crystal; space group; case; functional; remark; result
In4As3P; P-43m; -; HSE06 hybrid DFT; -; calculated bandgap energy 0.65 eV
ZrTiGeSi₃; Pmma; (001) facet; r2SCAN meta-GGA; on (001), next to Ge and Zr; "r2SCAN H₂(g) dissociative chemisorption barrier 0.84 eV; H₂ dissociation TS energy (r2SCAN) 0.84 eV"
Sn₄O₇(NO₃)₂; P2₁; -; rev-vdW-DF2; -; volume 13.0 Å^3/atom
Ba4SiSb4; P42/nmc; -; HSE06 hybrid DFT; -; calculated Eg (direct) 0.56 eV
LuAlTe₃; Cmc2₁; carriers: electrons; HSE06 with spin-orbit coupling where it matters, at 300 K; -; density of states effective mass for electrons mde with the HSE06 hybrid functional 0.97 m0
Ba₆ZrO₈; Fm-3m; (100) facet; r2SCAN meta-GGA; -; surface formation energy 0.46 J m⁻²
YHfPd6; R-3m; (02-21) surface; r2SCAN meta-GGA; -; work function 4.10 eV
AuIn₂AlAs₂Te₂; P-4m2; (001) facet; r2SCAN+rVV10; -; ionization potential 5.74 eV